Within r2SCAN+rVV10, a loss peak (mostly the Si-H stretch of SiH2 bonded to two Si) in the infrared difference spectrum (after less before, reacting groups only, field normal to the surface, 20 cm-1 line width) of the step Cl* + H* → HCl(g) (with one atom from each of two neighbouring top atoms that aren't dimerised (SiH-Cl and SiH-H); each site atom also has an outer H) on H/Si(001)-(2×1) (fully covered apart from the reacting sites) (simulation cell of 2.4 nm²) (remark: not checked against measurements; this method's intensities are noisy on Si and Ge, and weak ones by twofold or more; the product may have lower forms) is found to have an I_IR lost per cell (one line of equal height) of 4.1 km/mol. Within r2SCAN+rVV10, a loss peak (mostly the wag of NH2 bonded to two Si) in the infrared difference spectrum (after less before, reacting groups only, field normal to the surface, 20 cm-1 line width) of the step N-MoF5* + NH3 → N-MoF4(NH2)* + HF (earlier: MoF6 binds at N-H and loses F as HF; one surface proton had also moved) on β-Si3N4(0001) with 6.0 NH2 and 6.0 NH per nm² (1.5 nm² cell) (remark: not checked against measurements; the product may have lower forms) is found to have an I_IR lost per cell (one line of equal height) of 15 km/mol. Within r2SCAN+rVV10, a loss peak (mostly the O-H stretch of weakly hydrogen-bonded OH bonded to Si; the lower in wavenumber of 2 such) in the infrared difference spectrum (after less before, reacting groups only, field normal to the surface, 20 cm-1 line width) of the step O-H* + O-HfCl3* → (O)2HfCl2* + HCl (earlier: HfCl4 binds at O-H and loses Cl as HCl) on a-SiO2 (4.1 OH/nm²) (simulation cell of 1.5 nm²) (remark: not checked against measurements; one small patch, and a learned potential made the glass; the product may have lower forms) is found to have an I_IR lost per cell (one line of equal height) of 130 km/mol.